DFT results

| formula | system | theory | remark | EB(Zr 3d5/2) (adsorbate-free surface E_vac = 0, calibrated to one experimental line) [eV] |
|---|---|---|---|---|
| hydroxylated monoclinic ZrO2(-111), with 4.5 bridging OH per nm² | surface Zr atom (bonded to 6 O and H, and to C of the adsorbate; 1.3 Å below the adsorbate-free surface's top heavy atom) beside intact adsorbed ZnEt2, coverage 0.75 per nm² | HSE06 ΔSCF on r²SCAN+rVV10 geometries | its lab check passed, but had no case like this; its calibration, in a metal, may not carry over; a bond of the surface opens; less sure for a transition metal in a compound | 186.34 |
| α-cristobalite SiO2(101) with 4.9 single silanols per nm² | Zr atom (in C6H17N3Zr; bonded to 3 N and C, and to 2 O of the surface) of the adsorbed product of the step O-Zr(NMe2)3* + O → O-Zr(NMe2)2(NMeCH2)* + OH (earlier: Zr(NMe2)4 binds at O-H and loses NMe2 as HNMe2), coverage 0.61 per nm² | r²SCAN ΔSCF on r²SCAN+rVV10 geometries | its lab check passed, but had no case like this; its calibration, in a metal, may not carry over; the product may have lower forms; less sure for a transition metal in a compound | 185.99 |
| bare (-111) surface of monoclinic HfO₂ | Zr atom (bonded to 3 N and 5 C, and to 2 O of the surface) of intact adsorbed ZrCp(NMe2)3, coverage 0.76 × 10¹⁴ cm⁻² | PBEsol ΔSCF on r²SCAN+rVV10 geometries | its lab check passed, but had no case like this; its calibration, in a metal, may not carry over; less sure for a transition metal in a compound | 185.92 |